Computed values

| crystal | space group | method | remark | formation energy [eV/atom] |
|---|---|---|---|---|
| MoPd | Pmma | RPA@r2SCAN | doubtful: it includes the strain energy of another functional's geometry | -0.1 |
| InGa2AlSb2As2 | Cm | r2SCAN+SOC | - | -0.3 |
| Mo2GeSi3 | Amm2 | GGA-PBEsol | - | -0.5 |
| In4LaY | No. 216 | HSE06 hybrid DFT | - | -0.5 |
| BiLaNa2S4 | No. 10 | PET-OMat-S (machine-learned potential) | - | -1.3 |
| AgBSe2 | No. 9 | r2SCAN meta-GGA | - | -0.1 |
| Ta2HfSi3C6 | P3m1 | optB86b-vdW | - | 0.0 |
| La6Sb2BiAs3 | C2 | r2SCAN meta-GGA | - | -1.6 |
| ordered Ta2W0.5Mo0.5 | No. 38 | PET-OMat-S (machine-learned potential) | - | -0.1 |
| Ag2MgSnTe4 | No. 121 | vdW-DF | doubtful: it includes the strain energy of another functional's geometry | -0.3 |
| Co2CuHf3 | No. 123 | r2SCAN meta-GGA | - | -0.2 |
| S4Se4Sn3Ta | No. 156 | HSE06+D3(BJ) | - | -0.6 |
| Al4Co6NbTa | No. 139 | r2SCAN+rVV10 | - | -0.4 |
| B2Li2SSeTe2 | No. 5 | revTPSS | doubtful: it includes the strain energy of another functional's geometry | -0.4 |
| AuMo | No. 59 | r2SCAN meta-GGA | - | 0.2 |
| Ge2In2O7 | No. 14 | GGA-PBEsol | - | -1.7 |